Task: estimate the DFT (r2SCAN) result for Rh4 Sc5 Sn1 (space group P4/mmm, tetragonal).
Answer: electrons per atom (filled shells, Sc 3d) 1.8, band centre from the Fermi level (filled shells, Sc 3d) -2.56 eV, electrons per atom (filled shells, Rh 4d) 8.4, band centre from the Fermi level (filled shells, Rh 4d) -2.91 eV, electrons per atom (filled shells, Sn 5s) 1.5 and band centre from the Fermi level (filled shells, Sn 5s) -7.71 eV

Q: What does r2SCAN shifted to the HSE06 gap give for SrGeO₃ (strontium germanate) (space group R-3, rhombohedral)?
A: The refractive index at 589 nm (across c) is 1.88 and the refractive index at 589 nm (along c) is 1.86.

Q: What does DFT (r2SCAN) give for B4 Cr2 Ti1 (space group Immm, orthorhombic)?
A: The mean Bader charge (Ti) is 1.54 e, the mean Bader charge (Cr) is 0.88 e and the mean Bader charge (B) is -0.82 e.

Task: estimate the DFT (r2SCAN) result for Cu2 In2 Pd3 (space group C2/m, monoclinic).
Answer: colour CIELAB (L*) 80, colour CIELAB (a*) 2, colour CIELAB (b*) 11 and colour CIELAB (C*) 11

Q: What does DFT (r2SCAN) give for Co1 Ga4 Ge2 Y2 (space group I4/mmm, tetragonal)?
A: The colour CIELAB (L*) is 75, the colour CIELAB (a*) is 2, the colour CIELAB (b*) is -1 and the colour CIELAB (C*) is 2.

Task: estimate the DFT (r2SCAN) result for GdPtAl (space group Pnma).
Answer: largest spin moment within a sphere 7.10 μB and best other order less best altermagnet -17 meV per magnetic atom

Task: estimate the r2SCAN+rVV10 result for Bi1 Cd1 Cl6 K1 (space group P-31c, trigonal).
Answer: electron mass (in the ab plane) 1.0 m_e and electron mass (along c) 6.2 m_e

Task: estimate the DFT (r2SCAN) result for AgAl3(BO3)4 (space group R32).
Answer: shear modulus 96.7 GPa, Young's modulus 246 GPa, Poisson ratio 0.27, density 3.94 g/cm³, hydrostatic bulk modulus 168 GPa and universal anisotropy index 0.76

Task: estimate the DFT (r2SCAN) result for Ca2Ir3PtGe4 (space group P-4m2).
Answer: field gradient Vzz (Ca) 1.35 ×10²¹ V/m², field gradient's asymmetry (Ca) 0.16, quadrupole coupling size (Ca) 1.33 MHz and highest NQR line (Ca) 0.284 MHz

Q: What does DFT (r2SCAN) give for Ca3 Ga4 Ir2 (space group C2/m, monoclinic)?
A: The absorption of a small sphere in water (400 to 700 nm) is 20 μm²/μm³ and the absorption of a small sphere in water (700 to 1350 nm) is 7.1 μm²/μm³.

Q: What does DFT (r2SCAN) give for Au3 Pd2 Sc3 (space group P-62m, hexagonal)?
A: The states at the Fermi level per eV per atom of its element (Sc 3d) is 1.06, the states at the Fermi level per eV per atom of its element (Pd 4d) is 0.11 and the states at the Fermi level per eV per atom of its element (Au 5d) is 0.077.

Task: estimate the DFT (r2SCAN) result for Ge1 Ni14 Sb1 (space group P4/mmm, tetragonal).
Answer: electrons per atom (filled shells, Ni 3d) 8.8, band centre from the Fermi level (filled shells, Ni 3d) -2.23 eV, electrons per atom (filled shells, Ge 4s) 1.5, band centre from the Fermi level (filled shells, Ge 4s) -9.79 eV, electrons per atom (filled shells, Ge 4p) 3.2 and band centre from the Fermi level (filled shells, Ge 4p) -4.81 eV